Computed values

| crystal | case | theory | remark | result |
|---|---|---|---|---|
| hydroxylated ($\bar{1}$11) surface of monoclinic HfO$_{2}$ with 2.3 terminal and 2.3 bridging OH groups per nm² | Cl atom (in Cl2HHfO; bonded to Hf, and to Hf of the surface) of the adsorbed product of the step O-HfCl3* + H2O → O-HfCl2(OH)* + HCl (earlier: HfCl4 binds at O-H and loses Cl as HCl), θ = 0.76 nm⁻² | r2SCAN+rVV10 | the product may have lower forms | r(Cl-Hf) 2.60 Å; d(Cl–Hf_surf) 2.76 Å; height h above the top non-H atom of the adsorbate-free slab 0.9 Å |
| (0001)-oriented crystalline SiO$_{2}$ (α-quartz) with 9.7 geminal surface hydroxyls per nm² | Cl atom (bonded to Hf; one of 4 alike) of intact adsorbed HfCl4, θ = 0.70 nm⁻² | r2SCAN+rVV10 | - | r(Cl-Hf) 2.35 Å; height h above the top non-H atom of the adsorbate-free slab 2.9 Å |